Simulation summary

Li2CaSiO4 (lithium calcium silicate) (space group I-42m, tetragonal) was studied in HSEsol, where its calculated VBM–CBM gap equals 7.28 eV. Within hybrid DFT (HSE06), Cs2S2 (dicesium disulfide) (space group P-62m, hexagonal) is found to have a calculated VBM–CBM gap of 2.60 eV. Mg2NiH4 (space group I-42m) was studied in hybrid DFT (HSE06), where its calculated VBM–CBM gap equals 0.74 eV. As measured, Mg2NiH4 (low-temperature monoclinic, C2/c) has a band gap of 1.68 eV (powder, resistivity and reflection). Within HSEsol, SrAgP (space group P63/mmc, hexagonal) is found to have a calculated VBM–CBM gap of 0.89 eV. Ca2Y2BeN4 (space group C2/m, monoclinic) was studied in hybrid DFT (HSE06), where its calculated VBM–CBM gap equals 1.88 eV. Ta3Co8Si3 (space group Fm-3m) (no spin) was studied in DFT (r2SCAN), where its calculated VBM–CBM gap equals 0.00 eV. AuI2Cl (space group Cm, monoclinic) was studied in hybrid DFT (HSE06), where its calculated VBM–CBM gap equals 1.61 eV. Sr2CrMoO6 (space group I4/mmm, tetragonal) was studied in DFT (r2SCAN), where its calculated VBM–CBM gap equals 0.00 eV. Within r2SCAN+U, RbMn2F6 (space group R-3m, rhombohedral) is found to have a calculated VBM–CBM gap of 0.00 eV. Within hybrid DFT (HSE06), Li2Sr2W3O12 (space group P1) is found to have a calculated VBM–CBM gap of 5.99 eV. Within hybrid DFT (HSE06), Ti3Pt4Sb4 (space group R3m, rhombohedral) is found to have a calculated VBM–CBM gap of 0.00 eV. K4CrSe2Cl3 (space group P63/mmc) was studied in r2SCAN+rVV10, where its calculated VBM–CBM gap equals 1.43 eV. NaClF6 (space group C2/m, monoclinic) was studied in PBE0, where its calculated VBM–CBM gap equals 5.47 eV. Ba2BiInS5 (space group Cmc21) was studied in DFT (r2SCAN), where its calculated VBM–CBM gap equals 1.85 eV. When it is measured, the band gap is 1.55 eV. Within an optimally tuned hybrid, NaP2N3F2 (space group Cm, monoclinic) is found to have a calculated VBM–CBM gap of 8.06 eV. Within hybrid DFT (HSE06), pyrargyrite (Ag3SbS3) (space group R3c) is found to have a calculated VBM–CBM gap of 1.89 eV. In experiments on Ag3SbS3 (R3c), the band gap is 1.77 eV (single crystal, thermal gap from intrinsic conductivity, conductivity vs temperature).